DFT results

Compound & Symmetry & System & Method & Work function φ [eV] \\
\hline
orthorhombic CoVSi(001) & Pnma, No. 62 & film thickness 6.8 Å & GGA-PBEsol & 4.52 \\
Au3Sn4 & C2/m & (100) surface, 11.3 Å film & r²SCAN & 4.36 \\
monoclinic IrK$_{2}$Cl$_{2}$Br$_{4}$(001) & C2/m, No. 12 & film thickness 11.7 Å & r²SCAN & 6.02 \\
rhombohedral Ag$_{3}$Sc$_{2}$Mg$_{2}$(10$\bar{1}$1) & R$\bar{3}$m, No. 166 & film thickness 8.1 Å & rMS-RPBEl & 3.34 \\